r2SCAN predicts that MgCd4S3Te2 (I-4m2) has a calculated largest energy gap near the Fermi level of 1.366 eV and a calculated energy gap between occupied and unoccupied states of 1.366 eV.

r2SCAN predicts that the neutral phosphorus vacancy (V_{P}) (site 1 of 6) in GaB₂P₃ (Cm, no. 8) (supercell of 24 atoms) (remark: doubtful: the cell, or its vacuum, may be too small for this result) has a calculated energy gap between occupied and unoccupied states of 0.115 eV.

r2SCAN predicts that the (010) surface plane of GdSn₂ (Cmcm, no. 63) (slab thickness = 8.1 Å) has a near-Fermi-level density of states (DOS, window half-width ≈ 0.2 eV) of 0.569 states/eV per atom, a spin polarisation near the Fermi level of -24.76 % and a largest atomic spin magnetic moment of 6.871 μ_B.

LDA gives Ca6SnSiNF (F-43m) (remark: doubtful: the cell and its end members may not have kept one structure) an E_mix (ref. Ca₆Sn₂NF and Ca₆Si₂NF, both Fm3̄m) of 5.098 meV atom⁻¹.

DD-r2SCANH gives Na₂TlInS₄ (P2/m, no. 10) a calculated largest energy gap near the Fermi level of 1.832 eV and a calculated energy gap between occupied and unoccupied states of 1.832 eV.

SCAN gives Bi substituting for Be in zinc-blende BeS (F-43m) (12.5% Bi) (remark: doubtful) a net magnetic moment of the simulation cell (spin only) of 0.264 μ_B and a largest atomic spin magnetic moment of 0.043 μ_B.

HSEsol gives the (100) surface of Sr2In2O5 (C2/m) (14.4 Å film) a calculated energy band gap of 2.6 eV.

r2SCAN predicts that the (110) surface plane of NaSrAs (F4̄3m, no. 216) (slab thickness = 10.1 Å) has a surface formation energy of 0.6 J m-2.

PBEsol gives the (001) surface plane of KAuI₄ (P2₁/c, no. 14) (slab thickness = 20.3 Å) an electron affinity χ of 5.0 eV.

r2SCAN+SOC gives Ni substituting for Si in Y5Si3 (P63/mcm) (1 in 12) a near-Fermi-level density of states (DOS, window half-width ≈ 0.4 eV) of 0.642 states/eV per atom.

HSE06 predicts that the (001) surface of ZrGa2Al3 (C2/c) (7.8 Å film) has a workfunction of 4.1 eV.

MACE-MPA-0 (machine-learned potential) gives Zr6VSb2 (P-62m) an elastic stiffness coefficient c44 of 67.76 GPa, a Poisson's ratio (Hill) of 0.294, a longitudinal sound velocity v_l (polycrystalline) of 4.889 km/s, an isotropic aggregate V_S of 2.643 km/s and a Debye temperature (elastic) of 314.5 K.